- L21 Co₂MnGa, (1 1 0) surface plane, 4.0 Å film: DFT-r2SCAN (remark: doubtful: it includes the strain energy of another functional's geometry) surface energy 2.1 J/m²